DFT results

formula, system, method, remark, Hf 4f7/2 core-level shift with respect to the substrate line [eV], initial-state component of the Hf 4f7/2 binding energy shift with respect to the substrate line [eV], Hf 4f7/2 final-state shift vs. the substrate line [eV]
fluorinated m-HfO2(001) with 7.6 bridging F/nm², "surface Hf atom (bonded to 4 O and 2 F, and to F of the adsorbate; 1.0 Å below the adsorbate-free surface's top heavy atom) beside reacted MoF6 (split into F5Mo (on Hf and O) and F (on Hf)), coverage 0.95 per nm²", r²SCAN ΔSCF on r²SCAN+rVV10 geometries, "its lab check passed, but had no case like this; one of several forms of this termination; the surface is metastable, as it has a lower form; other products may be lower; less sure for a transition metal in a compound", 0.16, -0.15, 0.31